| Crystal | Symmetry | System | Method | Defect level E(+1/0) − Ev, hydrostatic strain with ΔV/V₀ = -1.5% [eV] | Defect level E(+1/0) − Ev, hydrostatic strain with ΔV/V₀ = +1.5% [eV] | (+1/0) transition level above the valence band maximum under -2% biaxial (001) in-plane strain, for the lowest-energy orientation [eV] | (+1/0) transition level above the valence band maximum under +2% biaxial (001) in-plane strain, for the lowest-energy orientation [eV] | Thermodynamic transition level (+1/0) relative to the valence band maximum, uniaxial stress along [110] giving -1% strain, energetically preferred orientation [eV] | Thermodynamic transition level (+1/0) relative to the valence band maximum, uniaxial stress along [110] giving +1% strain, energetically preferred orientation [eV] |
|---|---|---|---|---|---|---|---|---|---|
| cubic carbon (C) | Fd-3m | (As_C–Be_C) defect complex, in its lowest form at each charge | hybrid DFT (HSE06) | 1.741 | 1.568 | 1.726 | 1.215 | 1.711 | 1.594 |